Calculated properties

Calculations on Ni in an interstitial position (Ni_i) in 3C-SiC (neutral) with PBEsol (partly with r2SCAN force constants) + T-matrix (remark: not checked against measurements) yield a frequency of resonant phonon scattering of 4.9 THz.
With r2SCAN+rVV10, we obtain for the reaction Si-C + NH3 → Si-NH2 + H-C of one molecule with one Si-C bond in hydrogenated amorphous silicon carbon nitride (SiCN:H) with 21 at.% H (model composition Si46N32C26H28) (at one 1.88 Å bond picked as typical, with the attacked Si bonded to 2 N and 2 C, and the leaving C to 1 H and 3 Si at angles of 109°, 114° and 116° to the bond, at the transition state) (remark: the glass is a bond-switching model) an imaginary frequency ν‡ with the rest of the glass network frozen of 1322 cm⁻¹, an internuclear distance r between the attacked silicon and the leaving carbon of 2.27 Å, a Si(attacked)–N(molecule) distance of 1.85 Å, a distance between the N of the molecule and the transferred H of 1.32 Å and a C(leaving)–H(transferred) distance of 1.36 Å.
With DFT (PBEsol), we obtain for monoclinic HfO2, space group P21/c, doped with samarium (6.25% of cation sites) and containing 1.56% compensating oxygen vacancies (stress-free, one quasi-random Hf30Sm2O63 cell) (remark: not checked against measurements) a mean electronic dielectric constant of 4.88.
Calculations on the gas-phase dissociative electron attachment e⁻ + TiCl3I → TiCl3 + I⁻ with B2GP-PLYP-D3(BJ)//ωB97X-D3(BJ) (remark: not checked against measurements) yield a minimum energy thermochemically required for the reaction at 0 K of -0.20 eV.